DFT results

ordered Zr₀.₅Ti₀.₅SnS₂Se₂ (space group No. 2)
functional: PET-OMAD-S (machine-learned potential)
remark: doubtful: it includes the strain energy of another functional's geometry
mixing energy relative to ZrSnS₂Se₂ and TiSnS₂Se₂ in the C2/m structure: 3.754 meV per atom